DFT results

A Si atom (bonded to 3 C and N) of intact adsorbed SiMe3(NEt2) on dehydrated amorphous SiO2 with strained, exposed Si sites and 1.4 free OH/nm² (adsorbed at a surface density of 0.69 × 10¹⁴ per cm²) was studied in r²SCAN ΔSCF on r²SCAN+rVV10 geometries (remark: not checked against measurements; one small patch, and a learned potential made the glass; the surface is metastable, as it has a lower form), where its core-level Si 2p3/2 binding-energy shift (relative to Si bonded to N and 3 C in gaseous SiMe3(NEt2)) equals 1.45 eV, its initial-state part of the Si 2p3/2 shift (relative to Si bonded to N and 3 C in gaseous SiMe3(NEt2)) equals 2.17 eV and its final-state (screening) part of the Si 2p3/2 shift (relative to Si bonded to N and 3 C in gaseous SiMe3(NEt2)) equals -0.72 eV.

Within PBEsol ΔSCF on r²SCAN+rVV10 geometries, a Si atom (bonded to 3 C and Cl) of intact adsorbed SiMe3Cl on Ru(0001) with one hcp-bound O atom per four top-layer Ru atoms (2×2 periodicity) (adsorbed at a surface density of 0.99 × 10¹⁴ per cm²) (remark: not checked against measurements; at best metastable, as a reacted form is lower) is found to have a vacuum-referenced Si 2p3/2 binding-energy shift (work function of the adsorbate-free surface added) vs. Si bonded to 3 C and Cl in gas-phase trimethylsilyl chloride of -0.51 eV.